{"formula": "amorphous oxide with a metal composition of In:Ga:Zn = 1:1:2", "case": "Zn atom (bonded to 5 O; 3.17 Å from the defect) at an O vacancy (charge +2; the missing O was bonded to 2 Ga and 1 Zn; nearest metals Zn at 2.6 Å, Ga at 2.9 Å, Ga at 3.0 Å, Zn at 3.1 Å and Zn at 3.2 Å)", "xc": "LAK on r2SCAN geometries", "remark": "such values missed their lab check; a learned potential made the glass; includes a lasting rearrangement of the glass", "⁶⁷Zn quadrupole coupling constant (C_Q) [MHz]": -28.1}
{"formula": "formation of SiHCl2* and Cl* from SiHCl3* on the Co/Si-terminated CoSi(100) slab with PF3 preadsorbed at a surface density of 4.3 nm⁻²", "case": "1.17 nm² cell", "xc": "r2SCAN+rVV10//rev-vdW-DF2", "remark": "not checked against measurements; an adsorbed state may be short-lived; the slab's lower magnetic state isn't used", "reaction energy with each species adsorbed separately [eV]": -0.59}
{"formula": "amorphous In-Ga oxide (In:Ga = 1:5)", "case": "O atom (bonded to 3 Ga; 3.02 Å from the defect) at interstitial H (charge -1; as H on metal; nearest metals Ga at 1.6 Å, In at 2.1 Å, Ga at 3.0 Å, Ga at 3.0 Å and Ga at 3.3 Å)", "xc": "r2SCAN", "remark": "not checked against measurements; a learned potential made the glass; usually not the lowest form at this charge; without the cell's charged background, about 0.2 eV higher per unit of positive charge; with the core hole its sign may differ", "initial-state O 1s core-level binding energy shift relative to the O average in the defect-free film [eV]": -0.34, "initial-state O 1s core-level binding energy shift relative to the same atom in the defect-free structure [eV]": -0.42}
{"formula": "zinc-blende gallium monoarsenide", "case": "substitutional tin impurity at the gallium site complexed with a substitutional nitrogen impurity at the arsenic site, charge 0, spin 1/2, about C3v symmetry, nucleus: Ga with 1 N at 2.03 Å and 3 As at 2.47 to 2.52 Å, 2.03 Å from the atom with the most spin, mean of 3 alike", "xc": "HSE06", "remark": "the isotropic part lacks core polarization", "⁶⁹Ga A-tensor eigenvalue of least magnitude [MHz]": 26.4, "intermediate-magnitude principal value of the ⁶⁹Ga hyperfine tensor [MHz]": 26.5, "gallium-69 hyperfine parameter along the principal axis of strongest coupling [MHz]": 37.1}
{"formula": "H/Si(100)-(2×1) with one H at each end of every dimer", "case": "reaction Si-H* + SiH3(NMe2) → Si-SiH3* + HNMe2 (ligand exchange on a hydrogen-ended surface), 1.18 nm² cell", "xc": "r2SCAN+rVV10", "length of the new Si-Si bond in the product [Å]": 2.33}
{"formula": "hydroxylated α-cristobalite SiO2(101) (single silanols, 4.9 OH/nm²)", "case": "reaction O-AlMeCl* + H → O-AlCl(CH2)* + H2 (hydrogen abstraction by a radical; following O-H* + AlMe2Cl → O-AlMeCl* + CH4; the grafted Al is bonded to one O and one OH of the surface), 1.63 nm² cell", "xc": "r2SCAN+rVV10", "vacuum-referenced highest occupied level of the unreacted slab [eV]": -7.32, "pre-reaction slab LUMO (vs. vacuum) [eV]": -1.82, "μ_z(TS) − μ_z(initial surface) per cell with z pointing out of the surface [e Å]": 0.12}
{"formula": "β-Ga2O3", "sg": "C2/m", "case": "In on Ga's site next to Li on Ga's site, charge -1, spin 1/2, on the Ga site with 4 O at a mean 1.84 Å and the Ga site with 6 O at a mean 2.00 Å, about C1 symmetry", "xc": "r2SCAN on HSE06 geometries", "integrated spin density summed over all Ga sites [electrons]": -0.01, "integrated spin density summed over all In sites [electrons]": -0.01, "integrated spin density summed over all Li sites [electrons]": 0.00, "integrated spin density summed over all O sites [electrons]": 1.02}
{"formula": "α-Al2O3", "sg": "R-3c", "case": "Cl on O's site next to Zn on Al's site, charge +1, spin 1/2, about C1 symmetry, nucleus: Zn with 3 O at 1.84 to 1.90 Å and 1 Cl at 2.41 Å, part of the defect, 2.77 Å from the atom with the most spin", "xc": "PBEsol on HSE06 geometries", "remark": "the isotropic part lacks core polarization", "⁶⁷Zn Fermi contact parameter a [MHz]": -1.70, "b(⁶⁷Zn) (hyperfine convention A∥ = a + 2b) [MHz]": 1.05}
{"formula": "Ge(110)-H surface with 8.8 nm⁻² of additional adsorbed H on top of one H per top Ge atom", "case": "1.36 nm² cell", "xc": "r2SCAN+rVV10", "remark": "a rebuilt layer, which a real surface needn't reach; from a provisional projection", "mean ICOHP per H-Ge bond, added H with 1 Ge neighbors [eV]": -6.04, "mean ICOBI per H–Ge bond, added H with 1 Ge neighbors": 0.94}
{"formula": "cubic indium monophosphide", "sg": "F-43m", "case": "interstitial hydrogen complexed with a substitutional oxygen impurity at the phosphorus site, charge +2, Cs symmetry", "xc": "HSE06 at r2SCAN's lattice", "remark": "the structure may be metastable in r2SCAN", "d(O–H) at the defect (64-atom host supercell, 1 k-point) [Å]": 0.968}
{"formula": "insertion reaction RhCl3 + SiHCl → Rh(SiHCl2)Cl2 in the gas phase", "xc": "PBE0-D3(BJ)//ωB97X-D3(BJ)", "remark": "the same calculation in ωB97M-V missed its lab check on activation energies; a ground state's spin is unsure", "singlet TS enthalpy at 298 K with respect to the isolated reactants (step 2 of 2) [kJ/mol]": -381.7}
{"formula": "WC", "sg": "P-6m2", "case": "Ca on W's site", "xc": "RPBE on r2SCAN geometries", "remark": "not checked against measurements; may not be converged with the cell's size", "solution energy of Ca relative to bulk Ca and bulk W [eV]": 5.80}
{"formula": "cyclo[CH(SiH2)CHCHCHCH]* → cyclo[CH(SiH)CHCHCHCH]* + H* over Si-terminated HfSi(210) in the b < c < a axis setting", "xc": "rev-vdW-DF2", "remark": "not checked against measurements", "reaction energy with each species adsorbed separately [eV]": 0.01}
{"formula": "clean TiN(100)", "case": "ordered monolayer of the sulfonic acid C4H10O3S (R-SO3H → RSO3* + ½ H2, R = butyl), 4.48 molecules per nm², 2 per cell", "xc": "rev-vdW-DF2", "remark": "this kind of calculation missed its lab check; such tilts were far too large", "average inclination of the tails to the substrate normal [degrees]": 37}
{"formula": "pristine GaN(10-10)", "case": "Cl atom (in Cl3Si; bonded to Si; one of 2 alike) of reacted SiCl4 (split into Cl3Si (on Ga and N) and Cl (on Ga)), coverage 1.01 per nm²", "xc": "r2SCAN ΔSCF on r2SCAN+rVV10 geometries", "remark": "not checked against measurements; other products may be lower", "Cl 2p3/2 BE shift (reference: Cl attached to Si in SiCl4 vapor) [eV]": -1.74, "initial-state contribution to the Cl 2p3/2 core-level shift relative to Cl bonded to Si in gas-phase SiCl4 [eV]": -0.37, "Cl 2p3/2 core-level shift minus its initial-state part, relative to Cl bonded to Si in gas-phase SiCl4 [eV]": -1.37}
{"formula": "transition state of the gas-phase protolysis Si(CH3)3(N(CH3)2) + HBr → SiBr(CH3)2(N(CH3)2) + CH4", "case": "singlet path", "xc": "ωB97X-D3(BJ)", "d(H–C) of the forming bond [Å]": 1.25, "forming-bond H-C Mayer BO": 0.51}
{"formula": "layered hexagonal phase of AlN containing calcium at 25% and tin at 25% of the cation sites, constrained to stay flat", "case": "stress-free, one quasi-random Al24Ca12Sn12N48 cell", "xc": "LDA", "remark": "not checked against measurements", "energy relative to the wurtzite phase [meV per formula unit]": 166.9}
{"formula": "short-circuited WN(0001)/Hf0.5Zr0.5O2(001)/WN(0001) capacitor with a polar Pca2_1 film and N-terminated electrodes", "case": "8 cation planes thick, ordered alloy, NiAs-type WN strained to fit the film, abrupt single-domain model, polarization counted from cubic fluorite", "xc": "RPBE on r2SCAN+rVV10 geometries", "remark": "the same calculation in r2SCAN+rVV10 missed its lab check; the electrode is strained by up to 7.2%; the relaxation didn't fully converge; an electrode reconstructed; includes any change in the interface's bonding", "electron barrier change ΔΦ_n upon polarization switching (away from the electrode minus toward it) [eV]": -1.84}
{"formula": "4H-carborundum", "case": "carbon interstitial complexed with a substitutional sulfur impurity at the carbon site, 4H polytype, charge +1, spin 1/2, on the hexagonal site of C, about C1 symmetry, nucleus: Si with 4 C at 1.86 to 1.89 Å, 2.25 Å from the atom with the most spin", "xc": "DD-PBE0 on HSE06 geometries", "integrated spin magnetization in the atom's Voronoi volume [electrons]": 0.030}
{"formula": "amorphous In-Ga-Zn oxide (In:Ga:Zn = 1:4:1)", "case": "Ga atom (bonded to 5 O; 3.19 Å from the defect) at an O vacancy holding one H (charge -1; as H on metal; the missing O was bonded to 1 In, 1 Ga and 1 Zn; nearest metals Zn at 2.2 Å, Ga at 2.2 Å, In at 2.5 Å, Ga at 2.8 Å and Zn at 3.1 Å)", "xc": "r2SCAN", "remark": "not checked against measurements; a learned potential made the glass; it may ionize in a larger cell; metals trap two of the electrons, and in HSE06 such forms are almost never as stable as charge +1; without the cell's charged background, about 0.2 eV higher per unit of positive charge; with the core hole its sign may differ", "initial-state Ga 1s core-level binding energy shift relative to the Ga average in the defect-free film [eV]": -0.10, "initial-state Ga 1s core-level binding energy shift relative to the same atom in the defect-free structure [eV]": -0.02}
{"formula": "amorphous phase of SnO2", "case": "reaction Sn-O + H2O → Sn-OH + H-O of one molecule with one Sn-O bond, at one 1.93 Å bond picked for a low transition state, with the attacked Sn bonded to 5 O, and the leaving O to 2 Sn at an angle of 128° to the bond", "xc": "r2SCAN+rVV10", "remark": "barely checked against measurements; a learned potential made the glass; probably about 0.2 eV too low, to judge by coupled cluster on molecules; the search is unsure in glasses with a metal; next to no barrier is left with zero-point energy; the attacked bond doesn't fully break", "reaction barrier measured from the molecule's most stable state beside the bond [eV]": 0.01}
{"formula": "C transport along the (10-13)/[1-210] symmetric tilt grain boundary in hexagonal close-packed Ru", "xc": "r2SCAN", "remark": "this method missed its lab check", "segregation energy relative to the most stable site in bulk Ru (negative = favourable) [eV]": -1.33}
{"formula": "perovskite cell of 8 BaTiO3 units with co-substitution of 2 Ba by Nd and 2 Ti by Al", "case": "one quasi-random cell, stress-free", "xc": "LDA", "remark": "not checked against measurements", "E − 0.75 E(perovskite BaTiO3) − 0.25 E(perovskite NdAlO3) [meV per formula unit]": 158.1}
{"formula": "adsorbate-free rutile-type GeO2(110)", "case": "ordered monolayer of the sulfonic acid C18H38O3S (R-SO3H → RSO3* + H*, R = octadecyl, H* on a surface anion), 2.8 molecules per nm², 1 per cell", "xc": "rev-vdW-DF2", "remark": "sensitive to the slab's thickness", "count of tail torsion angles in the gauche state [per cell]": 0, "avg. no. of bonds to substrate [per molecule]": 2, "bond length ⟨r(O_mol–Ge_surf)⟩ [Å]": 2.02}